Relaxed structures from a DFT study of Ta substituting for Al at the coincidence interface of NiAl(110) with O-terminated α-quartz SiO2(0001)

They can include metastable forms and reference structures, such as a clean host or a free molecule. Learned potentials proposed many of the starting structures, and made any amorphous part.

A periodic cell (Al91Ni92O96Si40Ta), relaxed in r2SCAN with the first 54 atoms held:
320
Lattice="8.5906 0 0 0 20.2483 0 -0.2055 -1.1179 22.9978" pbc="T T T"
Al 0.323 1.729 0.011
Al 5.979 9.548 0.025
Al 0.394 13.598 -0.001
Ni 4.376 11.595 0.145
Ni 4.623 15.631 0.084
Ni 7.573 15.771 0.084
Al 6.074 5.73 0.183
Ni 1.766 19.882 0.2
Ni 4.412 19.917 0.238
Ni 7.407 20.069 0.189
Ni 7.306 3.6 0.286
Ni 2.131 4.267 0.263
Ni 1.568 7.398 0.301
Ni 7.726 11.599 0.334
Ni 4.506 3.777 0.377
Ni 7.671 7.635 0.387
Ni 3.167 9.546 0.438
Ni 1.755 11.624 0.533
O 2.204 10.683 20.132
Si 1.721 12.199 20.113
Si 6.151 -0.818 20.418
Si 1.805 7.101 20.401
Si 5.924 9.851 20.381
Si 6.051 14.707 20.443
Si 1.688 17.089 20.406
Si 5.831 4.633 20.533
Si 1.35 2.234 20.606
O 5.475 0.411 21.19
O 1.165 8.38 21.202
O 6.087 8.532 21.294
O 2.344 15.921 21.348
O 1.01 3.581 21.419
O 5.422 11.062 21.354
O 6.557 13.489 21.383
O 5.229 15.69 21.448
O 6.41 18.176 21.432
O 2.326 6.003 21.451
Al 2.36 9.73 21.535
O 0.728 17.831 21.503
O 6.87 3.853 21.569
O 1.46 12.817 21.64
O 1.416 0.973 21.668
O 4.889 5.296 21.715
Al -0.101 4.444 22.546
Al 3.287 5 22.596
Al 5.874 12.322 22.563
Al 5.809 16.915 22.613
Al 5.644 0.659 22.918
Al 0.334 8.46 22.94
Al 3.006 16.685 22.894
Al 0.069 16.781 22.876
Al 2.833 0.674 22.972
Al 2.891 12.56 22.989
Ni 1.487 14.754 22.977
Ni 4.698 13.732 1.827
Ni 4.66 17.794 1.841
Ni 7.374 17.813 1.772
Ni 7.426 13.737 1.917
Al 3.175 15.746 1.942
Ni 1.736 17.769 1.906
Ni 7.423 1.65 2.008
Al 0.363 3.656 2.033
Al 0.327 15.737 1.969
Al 6.057 15.761 1.977
Al 0.268 19.821 2.047
Ni 1.719 1.558 2.062
Ni 4.566 1.609 2.073
Ni 4.494 5.673 2.062
Ni 7.554 5.652 2.068
Al 6.008 7.65 2.084
Al 3.199 7.736 2.055
Ni 7.48 9.664 2.057
Al 6.046 11.71 2.065
Ni 1.756 13.708 2.096
Al 3.123 19.814 2.122
Al 6.003 19.864 2.061
Al 3.114 3.592 2.249
Al 6 3.661 2.201
Ni 1.766 5.703 2.181
Ni 4.722 9.707 2.192
Al 3.268 11.689 2.248
Al 0.37 7.699 2.267
Ni 1.69 9.72 2.311
Al 0.284 11.719 2.317
Al 0.268 17.771 3.923
Al 3.183 17.774 3.944
Al 6.031 13.752 4.046
Ni 1.75 15.754 3.957
Ni 4.621 15.776 3.985
Ni 7.456 15.751 3.999
Al 6.041 17.789 3.964
Al 0.282 1.595 4.088
Al 3.14 1.581 4.135
Al 6.03 1.595 4.106
Ni 7.493 3.62 4.111
Al 0.316 5.646 4.143
Al 6.031 5.638 4.104
Ni 7.439 7.648 4.109
Ni 4.61 7.656 4.083
Al 3.218 13.749 4.078
Al 0.298 13.752 4.111
Ni 1.687 19.812 4.077
Ni 4.598 19.801 4.062
Ni 7.457 19.814 4.067
Ni 1.686 3.616 4.18
Ni 4.585 3.612 4.164
Al 3.164 5.646 4.163
Ni 1.799 7.683 4.166
Al 0.284 9.702 4.214
Al 3.214 9.698 4.197
Al 6.069 9.691 4.162
Ni 1.774 11.715 4.239
Ni 4.665 11.719 4.208
Ni 7.421 11.75 4.214
Ni 1.721 17.8 5.894
Al 0.354 15.751 6.042
Al 3.139 15.76 6.034
Ni 4.576 17.796 5.999
Ni 7.485 17.768 5.991
Ni 4.598 1.608 6.137
Ni 4.612 5.618 6.143
Ni 7.477 5.654 6.14
Al 6.027 7.655 6.139
Ni 1.771 13.717 6.15
Al 6.035 15.762 6.05
Al 0.292 19.812 6.11
Al 3.138 19.828 6.085
Al 6.028 19.811 6.08
Ni 1.686 1.586 6.179
Ni 7.474 1.578 6.158
Al 0.292 3.629 6.2
Al 3.128 3.617 6.178
Al 6.062 3.608 6.166
Ni 1.717 5.667 6.176
Al 0.311 7.681 6.151
Al 3.204 7.667 6.154
Ni 1.745 9.719 6.211
Ni 4.639 9.694 6.21
Ni 7.464 9.689 6.184
Al 0.295 11.726 6.239
Al 3.209 11.72 6.214
Al 6.053 11.743 6.24
Ni 4.612 13.751 6.153
Ni 7.463 13.752 6.17
Ni 4.484 15.798 8.032
Ni 7.592 15.765 8.026
Al 0.357 17.778 7.959
Al 3.085 17.807 7.955
Al 6.029 17.764 7.974
Al 6.035 1.539 8.142
Al 3.151 1.604 8.128
Al 6.061 5.632 8.125
Ni 1.791 7.69 8.107
Ni 7.452 7.675 8.132
Ni 4.554 19.796 8.063
Ni 7.463 19.799 8.136
Al 0.27 1.588 8.217
Ni 4.572 3.61 8.157
Al 3.166 5.627 8.153
Al 0.287 5.689 8.215
Ni 4.597 7.647 8.175
Al 0.293 9.703 8.202
Al 3.191 9.683 8.18
Al 6.069 9.703 8.168
Al 0.365 13.733 8.153
Al 3.218 13.73 8.198
Al 5.964 13.837 8.236
Ni 1.716 19.84 8.207
Ni 1.694 3.632 8.298
Ni 7.519 3.622 8.25
Ni 1.799 11.731 8.26
Ni 4.633 11.709 8.262
Ni 7.401 11.78 8.347
Ni 1.784 15.712 8.282
Ni 6.072 15.844 9.845
Ni 4.535 17.761 9.771
Ni 7.481 17.815 9.795
Ni 7.494 13.817 9.945
Ni 1.786 1.569 10.044
Ni 4.586 1.591 10.031
Ni 1.765 5.664 10.038
Ni 0.35 7.676 10.048
Ni 4.661 9.667 10.016
Ni 1.695 17.81 9.956
Ni 7.37 1.606 10.124
Al 6.002 3.614 10.11
Ni 4.641 5.668 10.053
Ni 7.412 5.662 10.122
Ni 7.445 9.634 10.092
Ni 1.737 9.731 10.053
Ni 1.79 13.665 10.103
Al 6.074 7.709 10.188
Ni 5.931 19.707 10.176
Al 3.256 11.641 10.347
Al 0.307 11.762 10.329
Al 0.253 15.864 10.312
Al 3.3 -0.488 10.444
Al 0.126 -0.418 10.351
Al 3.134 7.689 10.426
Al 3.295 15.81 10.359
Ta 3.202 3.651 10.507
Al 0.295 3.583 10.556
Al 6.041 11.751 10.565
O 4.569 12.356 11.628
O 7.637 11.304 11.701
O 3.158 14.546 11.664
Al 6.012 17.514 11.664
O 0.198 15.338 12.015
Al 5.595 0.92 12.091
Al 0.964 8.069 12.199
Al 1.393 18.358 12.182
O 0.344 -0.442 12.324
O 0.537 4.136 12.274
Al 5.434 5.583 12.264
O 7.183 5.794 12.285
O 2.786 7.984 12.316
O 3.206 3.783 12.404
O 2.935 19.212 12.547
O 7.201 1.461 12.575
Si 3.949 13.517 12.659
O 4.613 17.16 12.683
O 7.238 17.374 12.896
O 0.448 9.424 13.123
Si 8.385 5.213 13.171
O 5.054 6.965 13.193
Si 8.146 10.738 13.187
Si 8.217 16.179 13.234
O 4.638 1.704 13.306
Si 8.332 0.672 13.374
Si 4.042 18.424 13.441
O 5.139 14.277 13.48
Si 4.015 3.106 13.606
Si 3.839 7.886 13.569
O 0.703 6.58 13.7
O 2.964 12.722 13.713
O 1.004 17.228 13.675
O 5.272 19.481 13.736
O 5.222 4.287 13.829
O 0.41 11.967 13.824
O 0.869 1.69 13.932
O 4.39 9.335 14.034
O 6.8 10.429 14.003
O 7.576 15.181 14.346
O 7.664 -0.114 14.648
O 7.743 4.617 14.554
Si 1.767 12.176 14.692
O 3.031 7.187 14.789
Si 6.098 14.599 14.764
O 3.303 17.931 14.804
O 3.04 2.998 14.886
Si 5.707 9.686 14.909
Si 6.184 -0.587 15.096
Si 1.832 17.363 15.131
Si 1.757 2.062 15.229
Si 6.255 4.437 15.151
Si 1.499 6.926 15.171
O 2.033 10.76 15.457
O 6.288 8.333 15.596
O 6.259 13.202 15.553
O 1.752 15.876 15.662
O 2.203 0.643 15.843
O 1.521 13.278 15.849
O 5.454 15.701 15.769
O 0.964 8.29 15.854
O 6.188 18.254 15.851
O 5.47 0.526 16.01
O 6.11 3.09 15.999
O 5.804 5.724 15.994
O 1.426 5.626 16.108
O 5.302 10.736 16.051
O 1.147 18.43 16.111
O 0.957 2.959 16.317
Si 1.543 9.663 16.558
Si 6.045 7.173 16.692
Si 5.736 12.156 16.669
Si 1.576 14.644 16.69
Si 5.768 16.966 16.734
Si 1.684 -0.479 16.875
Si 5.662 1.832 16.925
Si 1.239 4.349 17.098
O 4.395 12.678 17.387
O 2.826 9.273 17.452
O 0.348 10.259 17.476
O 0.199 14.792 17.523
O 4.261 2.186 17.647
O 7.379 7.045 17.606
O 4.756 7.501 17.595
O 2.867 14.747 17.65
O 4.41 17.23 17.584
O 0.427 0.094 17.681
O 6.929 11.966 17.72
O 7.049 16.726 17.691
O 2.953 -0.826 17.79
O -0.113 4.634 17.947
O 6.796 1.522 18.015
O 2.575 4.2 18.029
Si 3.862 8.549 18.448
Si 8.053 11.14 18.515
Si 3.839 13.745 18.451
Si 8.145 15.892 18.526
Si 3.874 18.381 18.601
Si 8.029 0.787 18.738
Si 7.952 5.984 18.681
Si 3.607 3.16 18.754
O 0.806 16.753 19.088
O 4.818 9.605 19.201
O 0.378 12.282 19.228
O 5.106 14.43 19.16
O 5.209 19.063 19.157
O 0.65 6.573 19.423
O 0.202 1.964 19.524
O 4.851 3.886 19.504
O 3.051 7.689 19.559
O 7.332 10.211 19.627
O 2.934 13.096 19.593
O 6.745 5.65 19.698
O 7.569 -0.362 19.766
O 7.425 15.304 19.834
O 2.979 17.883 19.843
O 2.778 2.318 19.851

A periodic cell (Al91Ni92O96Si40Ta), relaxed in r2SCAN with the first 54 atoms held:
320
Lattice="8.5906 0 0 0 20.2483 0 -0.2055 -1.1179 22.9978" pbc="T T T"
Al 0.323 1.729 0.011
Al 5.979 9.548 0.025
Al 0.394 13.598 -0.001
Ni 4.376 11.595 0.145
Ni 4.623 15.631 0.084
Ni 7.573 15.771 0.084
Al 6.074 5.73 0.183
Ni 1.766 19.882 0.2
Ni 4.412 19.917 0.238
Ni 7.407 20.069 0.189
Ni 7.306 3.6 0.286
Ni 2.131 4.267 0.263
Ni 1.568 7.398 0.301
Ni 7.726 11.599 0.334
Ni 4.506 3.777 0.377
Ni 7.671 7.635 0.387
Ni 3.167 9.546 0.438
Ni 1.755 11.624 0.533
O 2.204 10.683 20.132
Si 1.721 12.199 20.113
Si 6.151 -0.818 20.418
Si 1.805 7.101 20.401
Si 5.924 9.851 20.381
Si 6.051 14.707 20.443
Si 1.688 17.089 20.406
Si 5.831 4.633 20.533
Si 1.35 2.234 20.606
O 5.475 0.411 21.19
O 1.165 8.38 21.202
O 6.087 8.532 21.294
O 2.344 15.921 21.348
O 1.01 3.581 21.419
O 5.422 11.062 21.354
O 6.557 13.489 21.383
O 5.229 15.69 21.448
O 6.41 18.176 21.432
O 2.326 6.003 21.451
Al 2.36 9.73 21.535
O 0.728 17.831 21.503
O 6.87 3.853 21.569
O 1.46 12.817 21.64
O 1.416 0.973 21.668
O 4.889 5.296 21.715
Al -0.101 4.444 22.546
Al 3.287 5 22.596
Al 5.874 12.322 22.563
Al 5.809 16.915 22.613
Al 5.644 0.659 22.918
Al 0.334 8.46 22.94
Al 3.006 16.685 22.894
Al 0.069 16.781 22.876
Al 2.833 0.674 22.972
Al 2.891 12.56 22.989
Ni 1.487 14.754 22.977
Ni 4.697 13.734 1.828
Ni 4.663 17.789 1.834
Ni 7.377 17.812 1.773
Ni 7.426 13.736 1.917
Al 3.173 15.745 1.938
Ni 1.736 17.767 1.899
Ni 7.424 1.648 2.008
Al 0.364 3.654 2.032
Al 0.329 15.733 1.968
Al 6.06 15.76 1.974
Al 0.269 19.821 2.045
Ni 1.722 1.556 2.063
Ni 4.569 1.606 2.073
Ni 4.5 5.671 2.068
Ni 7.557 5.652 2.064
Al 6.009 7.648 2.083
Al 3.2 7.733 2.054
Ni 7.481 9.661 2.054
Al 6.047 11.709 2.067
Ni 1.757 13.705 2.099
Al 3.125 19.812 2.121
Al 6.004 19.861 2.061
Al 3.119 3.591 2.248
Al 6.003 3.659 2.201
Ni 1.77 5.699 2.184
Ni 4.723 9.706 2.191
Al 3.27 11.685 2.248
Al 0.374 7.697 2.266
Ni 1.691 9.719 2.311
Al 0.283 11.715 2.317
Al 0.275 17.767 3.917
Al 3.183 17.768 3.935
Al 6.033 13.744 4.043
Ni 1.753 15.744 3.956
Ni 4.619 15.766 3.972
Ni 7.458 15.751 4
Al 6.038 17.787 3.957
Al 0.285 1.591 4.088
Al 3.146 1.58 4.134
Al 6.037 1.591 4.107
Ni 7.498 3.615 4.109
Al 0.317 5.643 4.141
Al 6.04 5.634 4.106
Ni 4.612 7.648 4.082
Ni 7.444 7.649 4.104
Al 0.295 13.746 4.109
Al 3.22 13.742 4.078
Ni 1.691 19.808 4.072
Ni 4.597 19.8 4.062
Ni 7.464 19.808 4.067
Ni 1.687 3.613 4.171
Ni 4.595 3.612 4.164
Al 3.168 5.64 4.166
Ni 1.8 7.675 4.17
Al 0.289 9.697 4.215
Al 3.215 9.691 4.197
Al 6.069 9.685 4.16
Ni 1.776 11.714 4.235
Ni 4.664 11.71 4.215
Ni 7.423 11.74 4.217
Ni 1.727 17.788 5.885
Al 0.359 15.744 6.045
Al 3.137 15.751 6.038
Al 6.031 15.754 6.033
Ni 4.565 17.784 5.983
Ni 7.496 17.754 5.971
Ni 4.609 1.61 6.137
Ni 7.492 5.641 6.139
Al 6.037 7.647 6.13
Ni 1.769 13.71 6.145
Ni 4.613 13.739 6.148
Al 0.301 19.805 6.114
Al 3.14 19.82 6.086
Al 6.036 19.806 6.069
Ni 1.689 1.589 6.171
Ni 7.488 1.579 6.169
Al 0.305 3.622 6.204
Al 3.131 3.61 6.164
Al 6.074 3.601 6.173
Ni 4.622 5.606 6.15
Ni 1.715 5.661 6.179
Al 0.311 7.676 6.157
Al 3.203 7.659 6.152
Ni 1.751 9.709 6.215
Ni 4.635 9.679 6.215
Ni 7.465 9.69 6.178
Al 0.297 11.718 6.238
Al 3.208 11.712 6.216
Al 6.053 11.732 6.24
Ni 7.462 13.75 6.17
Al 6.031 17.76 7.931
Ni 4.506 15.783 8.018
Ni 7.574 15.761 8.02
Al 0.352 17.779 7.965
Al 3.084 17.795 7.965
Al 6.054 1.532 8.145
Al 3.158 1.573 8.109
Ni 4.556 3.6 8.137
Al 3.166 5.632 8.136
Al 6.093 5.623 8.109
Ni 1.795 7.681 8.128
Ni 7.445 7.674 8.125
Al 0.36 13.723 8.148
Ni 4.555 19.79 8.085
Ni 7.46 19.786 8.125
Al 0.296 1.563 8.233
Al 0.288 5.688 8.225
Ni 4.608 7.651 8.152
Al 0.294 9.688 8.198
Al 3.193 9.675 8.19
Al 6.071 9.691 8.168
Al 3.215 13.724 8.195
Al 5.963 13.814 8.23
Ni 1.723 3.628 8.275
Ni 7.565 3.6 8.272
Ni 1.799 11.72 8.258
Ni 4.632 11.695 8.264
Ni 7.4 11.756 8.344
Ni 1.768 15.705 8.299
Ni 1.755 19.825 8.26
Ni 4.58 17.723 9.76
Ni 7.424 17.819 9.787
Ni 7.494 13.777 9.939
Ni 6.076 15.793 9.859
Ni 4.585 1.614 9.996
Ni 1.786 5.643 10.021
Ni 4.666 5.699 9.963
Ni 4.679 9.642 10.021
Ni 1.665 17.772 9.975
Ni 1.846 1.59 10.064
Ni 7.387 1.646 10.14
Al 5.988 3.627 10.073
Ni 7.41 5.604 10.142
Ni 0.334 7.63 10.057
Ni 7.452 9.593 10.089
Ni 1.724 9.705 10.052
Ni 1.782 13.64 10.1
Al 6.083 7.659 10.219
Ni 5.905 19.734 10.197
Al 0.149 -0.399 10.317
Al 3.258 11.614 10.346
Al 0.305 11.736 10.326
Al 0.206 15.827 10.319
Al 3.293 15.779 10.332
Al 3.137 7.672 10.418
Ta 3.284 19.729 10.411
Al 3.251 3.67 10.5
Al 0.401 3.593 10.62
Al 6.042 11.72 10.571
O 4.568 12.34 11.626
O 7.631 11.301 11.703
O 3.156 14.533 11.654
Al 5.98 17.464 11.671
O 0.205 15.332 12.035
Al 5.538 0.922 12.089
Al 0.939 8.04 12.206
Al 1.329 18.339 12.193
O 0.313 -0.446 12.336
O 3.641 4.14 12.272
O 0.647 4.189 12.322
Al 5.265 5.397 12.287
O 7.072 5.593 12.304
O 2.766 7.958 12.294
O 2.929 19.182 12.523
O 7.124 1.445 12.625
Si 3.946 13.506 12.65
O 4.62 17.145 12.751
O 7.24 17.372 12.876
O 0.468 9.433 13.101
O 4.473 1.729 13.197
Si 8.35 5.192 13.186
O 4.987 6.851 13.162
Si 8.15 10.734 13.184
Si 8.204 16.17 13.242
Si 8.278 0.653 13.386
Si 4.013 3.188 13.537
Si 3.825 7.835 13.543
O 5.132 14.272 13.474
Si 4.038 18.422 13.467
O 0.627 6.613 13.695
O 2.961 12.714 13.703
O 0.985 17.231 13.692
O 0.403 11.967 13.826
O 5.228 19.514 13.765
O 0.795 1.689 13.936
O 5.292 4.198 13.962
O 4.42 9.275 13.991
O 6.811 10.407 14.004
O 7.554 15.185 14.357
O 7.797 4.598 14.608
O 7.642 -0.149 14.664
O 2.918 3.1 14.715
Si 1.763 12.183 14.687
O 2.986 7.192 14.77
Si 6.077 14.592 14.767
O 3.268 17.964 14.817
Si 5.709 9.657 14.892
Si 6.157 -0.584 15.118
Si 1.724 2.103 15.185
Si 6.323 4.406 15.237
Si 1.455 6.946 15.161
Si 1.8 17.395 15.152
O 2.036 10.776 15.464
O 6.292 8.311 15.59
O 6.235 13.193 15.551
O 1.718 15.921 15.711
O 2.217 0.701 15.822
O 0.941 8.316 15.846
O 1.518 13.307 15.823
O 5.431 15.693 15.773
O 6.144 18.254 15.865
O 5.463 0.554 16.014
O 5.285 10.717 16.024
O 6.229 3.083 16.125
O 1.402 5.658 16.114
O 5.849 5.706 16.05
O 1.125 18.494 16.1
O 0.97 2.98 16.319
Si 1.544 9.672 16.558
Si 6.058 7.173 16.71
Si 5.724 12.13 16.659
Si 1.574 14.65 16.697
Si 5.753 16.954 16.743
Si 1.699 -0.424 16.86
Si 5.671 1.826 16.974
Si 1.231 4.374 17.095
O 2.827 9.268 17.444
O 4.391 12.647 17.396
O 0.359 10.265 17.487
O 0.204 14.771 17.546
O 4.246 2.216 17.629
O 7.388 7.082 17.635
O 4.758 7.503 17.596
O 2.882 14.735 17.634
O 4.403 17.218 17.605
O 0.454 0.141 17.691
O 6.926 11.943 17.701
O 7.052 16.71 17.674
O 2.972 -0.812 17.756
O -0.125 4.646 17.944
O 2.568 4.23 18.03
O 6.746 1.449 18.095
Si 3.862 8.55 18.446
Si 3.844 13.732 18.448
Si 8.052 11.139 18.517
Si 8.146 15.887 18.528
Si 3.869 18.393 18.597
Si 3.596 3.181 18.747
Si 7.949 5.994 18.688
Si 8.034 0.769 18.769
O 0.807 16.749 19.087
O 4.817 9.606 19.201
O 0.372 12.283 19.233
O 5.112 14.418 19.157
O 5.208 19.069 19.155
O 0.652 6.564 19.432
O 0.179 1.965 19.549
O 4.845 3.889 19.506
O 3.049 7.691 19.557
O 7.332 10.213 19.629
O 2.929 13.101 19.591
O 6.74 5.653 19.698
O 7.591 -0.399 19.782
O 2.767 2.323 19.832
O 7.421 15.314 19.839
O 2.962 17.908 19.835

A periodic cell (Al91Ni92O96Si40Ta), relaxed in r2SCAN with the first 54 atoms held:
320
Lattice="8.5906 0 0 0 20.2483 0 -0.2055 -1.1179 22.9978" pbc="T T T"
Al 0.323 1.729 0.011
Al 5.979 9.548 0.025
Al 0.394 13.598 -0.001
Ni 4.376 11.595 0.145
Ni 4.623 15.631 0.084
Ni 7.573 15.771 0.084
Al 6.074 5.73 0.183
Ni 1.766 19.882 0.2
Ni 4.412 19.917 0.238
Ni 7.407 20.069 0.189
Ni 7.306 3.6 0.286
Ni 2.131 4.267 0.263
Ni 1.568 7.398 0.301
Ni 7.726 11.599 0.334
Ni 4.506 3.777 0.377
Ni 7.671 7.635 0.387
Ni 3.167 9.546 0.438
Ni 1.755 11.624 0.533
O 2.204 10.683 20.132
Si 1.721 12.199 20.113
Si 6.151 -0.818 20.418
Si 1.805 7.101 20.401
Si 5.924 9.851 20.381
Si 6.051 14.707 20.443
Si 1.688 17.089 20.406
Si 5.831 4.633 20.533
Si 1.35 2.234 20.606
O 5.475 0.411 21.19
O 1.165 8.38 21.202
O 6.087 8.532 21.294
O 2.344 15.921 21.348
O 1.01 3.581 21.419
O 5.422 11.062 21.354
O 6.557 13.489 21.383
O 5.229 15.69 21.448
O 6.41 18.176 21.432
O 2.326 6.003 21.451
Al 2.36 9.73 21.535
O 0.728 17.831 21.503
O 6.87 3.853 21.569
O 1.46 12.817 21.64
O 1.416 0.973 21.668
O 4.889 5.296 21.715
Al -0.101 4.444 22.546
Al 3.287 5 22.596
Al 5.874 12.322 22.563
Al 5.809 16.915 22.613
Al 5.644 0.659 22.918
Al 0.334 8.46 22.94
Al 3.006 16.685 22.894
Al 0.069 16.781 22.876
Al 2.833 0.674 22.972
Al 2.891 12.56 22.989
Ni 1.487 14.754 22.977
Ni 4.698 13.733 1.828
Ni 4.66 17.792 1.837
Ni 7.375 17.813 1.773
Ni 7.425 13.741 1.918
Al 3.174 15.746 1.942
Ni 1.737 17.769 1.902
Ni 7.423 1.649 2.008
Al 0.363 3.655 2.032
Al 3.202 7.736 2.048
Al 0.329 15.736 1.968
Al 6.056 15.762 1.977
Al 0.27 19.822 2.047
Ni 1.72 1.559 2.066
Ni 4.567 1.61 2.077
Ni 4.497 5.672 2.06
Ni 7.553 5.652 2.063
Al 6.008 7.651 2.077
Ni 7.481 9.664 2.051
Al 6.049 11.713 2.065
Ni 1.757 13.706 2.099
Al 3.124 19.815 2.124
Al 6.002 19.864 2.062
Al 3.116 3.592 2.25
Al 6.002 3.659 2.201
Ni 1.77 5.704 2.178
Ni 4.724 9.713 2.183
Al 3.269 11.692 2.247
Al 0.371 7.698 2.263
Ni 1.69 9.722 2.304
Al 0.282 11.722 2.316
Al 0.273 17.773 3.92
Al 3.185 17.774 3.942
Al 6.035 13.755 4.046
Ni 1.752 15.749 3.956
Ni 4.62 15.773 3.984
Ni 7.456 15.762 3.997
Al 6.035 17.792 3.964
Al 0.28 1.594 4.093
Al 3.139 1.583 4.139
Al 6.038 1.594 4.111
Ni 7.494 3.62 4.111
Al 0.316 5.645 4.133
Al 6.032 5.636 4.101
Ni 7.436 7.649 4.098
Ni 4.612 7.657 4.066
Al 3.217 13.748 4.08
Al 0.294 13.755 4.11
Ni 1.688 19.815 4.081
Ni 4.598 19.807 4.065
Ni 7.458 19.808 4.064
Ni 1.684 3.618 4.177
Ni 4.593 3.608 4.167
Al 3.17 5.642 4.159
Ni 1.804 7.683 4.157
Al 0.282 9.703 4.202
Al 3.218 9.701 4.185
Al 6.069 9.692 4.152
Ni 1.773 11.717 4.234
Ni 4.667 11.722 4.207
Ni 7.423 11.749 4.219
Ni 1.723 17.799 5.887
Al 0.354 15.754 6.042
Al 3.138 15.761 6.035
Al 6.034 15.764 6.047
Ni 4.569 17.8 6.001
Ni 7.489 17.767 5.983
Ni 4.606 1.612 6.14
Ni 4.619 5.606 6.146
Ni 7.485 5.644 6.13
Al 0.298 7.683 6.127
Al 3.216 7.667 6.131
Al 6.037 7.654 6.129
Al 0.293 19.815 6.114
Al 3.136 19.829 6.085
Al 6.033 19.815 6.08
Ni 1.681 1.59 6.186
Ni 7.482 1.591 6.181
Al 0.304 3.629 6.207
Al 3.127 3.616 6.171
Al 6.067 3.606 6.177
Ni 1.716 5.671 6.16
Ni 1.746 9.718 6.184
Ni 4.641 9.694 6.198
Ni 7.462 9.704 6.169
Al 0.299 11.728 6.238
Al 3.207 11.722 6.215
Al 6.051 11.747 6.238
Ni 1.765 13.722 6.152
Ni 4.612 13.753 6.152
Ni 7.466 13.752 6.175
Ni 4.486 15.798 8.03
Ni 7.587 15.771 8.025
Al 0.356 17.781 7.957
Al 3.08 17.802 7.959
Al 6.031 17.767 7.965
Al 6.038 1.536 8.147
Al 3.155 1.588 8.109
Al 3.158 5.64 8.135
Al 6.085 5.64 8.112
Ni 1.808 7.692 8.08
Ni 7.467 7.684 8.13
Ni 4.551 19.791 8.061
Ni 7.466 19.795 8.132
Al 0.281 1.579 8.24
Ni 4.552 3.609 8.152
Al 0.288 5.706 8.202
Ni 4.583 7.654 8.16
Al 0.301 9.693 8.181
Al 3.186 9.691 8.168
Al 6.072 9.689 8.161
Al 0.359 13.738 8.158
Al 3.218 13.727 8.197
Al 5.963 13.834 8.233
Ni 1.723 19.842 8.229
Ni 1.712 3.618 8.289
Ni 7.554 3.622 8.27
Ni 1.784 11.737 8.264
Ni 4.642 11.705 8.258
Ni 1.781 15.714 8.287
Ni 7.397 11.766 8.355
Ni 6.071 15.843 9.846
Ni 4.547 17.757 9.764
Ni 7.473 17.828 9.795
Ni 7.486 13.825 9.944
Ni 4.569 1.577 10.001
Ni 1.742 5.579 10.023
Ni 4.652 5.697 9.979
Ni 4.661 9.652 10.011
Ni 1.677 17.813 9.958
Ni 1.834 1.578 10.059
Ni 7.36 1.626 10.131
Al 5.984 3.599 10.081
Ni 7.438 5.594 10.129
Ni 0.4 7.633 10.085
Ni 7.478 9.59 10.072
Ni 1.71 9.775 10.054
Ni 1.793 13.668 10.105
Al 6.073 7.665 10.195
Ni 5.923 19.725 10.18
Al 0.123 -0.388 10.348
Al 3.27 11.648 10.34
Al 0.281 11.791 10.343
Al 0.243 15.864 10.321
Al 3.297 -0.503 10.437
Ta 3.069 7.679 10.377
Al 3.289 15.819 10.357
Al 3.249 3.641 10.503
Al 0.372 3.536 10.643
Al 6.046 11.724 10.585
O 4.568 12.364 11.627
O 7.615 11.336 11.723
O 3.152 14.552 11.661
Al 6.005 17.515 11.662
O 0.189 15.344 12.027
Al 5.536 0.884 12.103
Al 1.361 18.367 12.182
O 0.311 -0.427 12.318
O 3.628 4.138 12.27
O 0.618 4.167 12.334
Al 5.252 5.41 12.297
O 7.061 5.608 12.306
Al 0.894 8.033 12.266
O 2.74 7.96 12.408
O 2.91 19.208 12.545
O 7.097 1.44 12.68
Si 3.942 13.522 12.656
O 4.61 17.173 12.688
O 7.227 17.381 12.899
O 0.419 9.439 13.131
O 4.436 1.717 13.159
Si 8.332 5.185 13.191
O 4.975 6.829 13.233
Si 8.124 10.755 13.2
Si 8.205 16.185 13.243
Si 8.275 0.647 13.396
Si 4.023 18.432 13.439
Si 4.003 3.176 13.528
O 5.128 14.283 13.481
Si 3.826 7.814 13.637
O 0.616 6.607 13.717
O 2.954 12.724 13.704
O 0.988 17.239 13.684
O 5.24 19.517 13.732
O 0.395 11.976 13.842
O 0.794 1.682 13.942
O 5.288 4.178 13.957
O 6.776 10.435 14.012
O 4.404 9.261 14.066
O 7.56 15.186 14.354
O 7.782 4.597 14.613
O 7.66 -0.185 14.666
O 2.918 3.094 14.718
Si 1.761 12.187 14.693
O 2.98 7.154 14.845
Si 6.085 14.593 14.768
O 3.297 17.933 14.805
Si 5.713 9.663 14.928
Si 6.159 -0.591 15.1
Si 1.82 17.386 15.136
Si 1.726 2.095 15.189
Si 6.306 4.403 15.238
Si 1.434 6.933 15.196
O 2.036 10.774 15.461
O 6.243 13.187 15.543
O 6.32 8.316 15.605
O 1.727 15.909 15.691
O 2.224 0.697 15.826
O 1.523 13.301 15.84
O 5.441 15.685 15.784
O 0.929 8.32 15.853
O 6.122 18.254 15.855
O 5.47 0.562 15.984
O 5.832 5.709 16.042
O 6.219 3.091 16.14
O 1.357 5.649 16.147
O 5.298 10.714 16.069
O 1.152 18.481 16.096
O 0.964 2.968 16.323
Si 1.538 9.677 16.56
Si 6.064 7.168 16.712
Si 5.727 12.145 16.669
Si 1.571 14.656 16.696
Si 5.749 16.956 16.744
Si 1.71 -0.434 16.858
Si 5.673 1.816 16.969
Si 1.22 4.352 17.115
O 2.82 9.268 17.448
O 4.386 12.673 17.384
O 0.35 10.28 17.481
O 0.194 14.785 17.533
O 4.251 2.194 17.639
O 7.396 7.054 17.629
O 4.766 7.514 17.596
O 2.868 14.749 17.649
O 4.401 17.211 17.61
O 0.463 0.121 17.694
O 6.922 11.973 17.722
O 7.051 16.73 17.678
O 2.984 -0.81 17.758
O 2.571 4.214 18.029
O -0.127 4.614 17.982
O 6.755 1.429 18.079
Si 3.86 8.553 18.447
Si 3.838 13.743 18.449
Si 8.047 11.15 18.519
Si 8.142 15.896 18.525
Si 3.872 18.389 18.6
Si 3.602 3.169 18.75
Si 7.951 5.979 18.697
Si 8.042 0.758 18.765
O 0.806 16.751 19.087
O 4.813 9.609 19.204
O 0.372 12.288 19.238
O 5.108 14.423 19.159
O 5.212 19.065 19.154
O 0.654 6.563 19.431
O 0.186 1.959 19.542
O 4.85 3.886 19.502
O 3.049 7.688 19.555
O 7.33 10.213 19.625
O 2.932 13.097 19.591
O 6.737 5.662 19.708
O 7.594 -0.4 19.787
O 2.772 2.321 19.841
O 7.419 15.314 19.834
O 2.962 17.908 19.837
